## gamma-GaSe, ultrathin sheet, 2 layers
DFT (LDA) results
cleavage energy: 0.15 J m⁻²

## trigonal MoSeTe (P-3m1), ultrathin sheet, 3 layers
PBE+D3(BJ) results
cleavage energy: 0.61 J m⁻²

## rhombohedral ordered InSe0.5S0.5 (R3m), ultrathin sheet, 4 layers
PET-OMAD-S+D3(BJ) (machine-learned potential) results
cleavage energy: 0.51 J m⁻²

## BiSbTe3 (P2/m), sheet, 2 layers
PBE+D3 results
remark: doubtful
cleavage energy: 0.35 J m⁻²

## ZrV2O6H2 (P-3m1), sheet, 1 layer
PBE+D3(BJ) results
cleavage energy: 0.25 J m⁻²

## monoclinic HfSnS2Se2 (Pm), ultrathin sheet, 2 layers
PBE+D3(BJ) results
cleavage energy: 0.37 J m⁻²

## alpha-SnO (P4/nmm), ultrathin sheet, 2 layers
rev-vdW-DF2 results
cleavage energy: 0.42 J m⁻²

## Hf3SnSe8 (P-3m1), sheet, 2 layers
PBE+D3(BJ) results
cleavage energy: 0.41 J m⁻²

## rhombohedral Y2GeI2 (R-3m), ultrathin sheet, 3 layers
MACE-MPA-0+D3(BJ) (machine-learned potential) results
cleavage energy: 0.33 J m⁻²

## orthorhombic PbO (Pmn21), ultrathin sheet, 4 layers
MACE-MPA-0+D3(BJ) (machine-learned potential) results
remark: doubtful
cleavage energy: 0.56 J m⁻²

## orthorhombic PdTa2Se5 (Cmcm), ultrathin sheet, 2 layers
PBE+D3(BJ) results
cleavage energy: 0.53 J m⁻²

## orthorhombic Sb2Se3 (Pnma), ultrathin sheet, 1 layer
PBE+D3(BJ) results
cleavage energy: 0.55 J m⁻²

## monoclinic VSn2S3Se3 (Cm), ultrathin sheet, 1 layer
DFT (LDA) results
remark: doubtful
cleavage energy: 0.26 J m⁻²

## hexagonal ordered GaTe0.5Se0.5 (P63mc), ultrathin sheet, 1 layer
r2SCAN+D3(BJ) results
cleavage energy: 0.26 J m⁻²

## trigonal Mn2P2As3Cl3 (P31m), ultrathin sheet, 2 layers
rev-vdW-DF2 results
cleavage energy: 0.50 J m⁻²

## Zn2PBr (P3m1), sheet, 1 layer
PBE+D3(BJ) results
cleavage energy: 0.31 J m⁻²

## monoclinic ordered GaTe0.25Se0.75 (P2/m), ultrathin sheet, 2 layers
r2SCAN+D3(BJ) results
cleavage energy: 0.26 J m⁻²

## trigonal CuI (P3m1), ultrathin sheet, 1 layer
PBE+D3(BJ) results
cleavage energy: 0.33 J m⁻²

## GeCrTe3 (R-3), sheet, 2 layers
MACE-MPA-0+D3(BJ) (machine-learned potential) results
cleavage energy: 0.49 J m⁻²

## monoclinic TiVSe2Te2 (Pm), ultrathin sheet, 2 layers
PBE+D3(BJ) results
cleavage energy: 0.63 J m⁻²

## monoclinic SnPtS4 (P2/m), ultrathin sheet, 3 layers
PBE+D3(BJ) results
cleavage energy: 0.44 J m⁻²

## hexagonal NbS2 (P63/mmc), ultrathin sheet, 2 layers
PBE+D3(BJ) results
cleavage energy: 0.62 J m⁻²

## CdI2-type PtSe2, ultrathin sheet, 2 layers
PBE+D3(BJ) results
cleavage energy: 0.72 J m⁻²

## orthorhombic ordered W0.25Mo0.75O3 (Amm2), ultrathin sheet, 2 layers
r2SCAN+rVV10 results
cleavage energy: 0.41 J m⁻²